DFT results

CaMn2P2 [P-3m1, no. 164], nonmagnetic calculation / DFT-PBEsol / density of electronic states g(E) within roughly 0.4 eV on either side of the Fermi level: 1.123 states/eV per atom / E − E_FM (FM-initialized reference): 95.67 meV per Mn atom
ordered NbS1.5Se0.5 [P3m1, no. 156], P = 1.5 GPa / PBE+D3(BJ) / density of electronic states g(E) within roughly 0.2 eV on either side of the Fermi level: 0.874 states/eV per atom
Ag3Mg [Cmmm, no. 65] / DFT-PBE (remark: without LO-TO splitting) / highest-frequency Γ mode without LO–TO splitting: 211 1/cm
SnPtS2Se2 [Pm], -1.2% uniaxial strain along [010] / PBE+D3(BJ) / E(ε) − E(0): 1.149 meV per atom / uniaxial stress σ (positive in tension): -1.439 GPa